CoBi2O6 (space group P-31m)
functional: r2SCAN meta-GGA
N(E) within ~0.2 eV of EF: 0.268 states/eV per atom
spin polarization around the Fermi energy: -93.86 %
G_VRH: 44.06 GPa
Hill-averaged Young's modulus: 118.8 GPa
elastic stiffness constant C11: 231.2 GPa
elastic stiffness constant C12: 155.2 GPa

MoRu2Ni (space group P4/mmm)
functional: HSE12
N(E) within ~0.2 eV of EF: 0.333 states/eV per atom
mean magnitude of the group velocity on the Fermi surface: 8.276 10⁵ m/s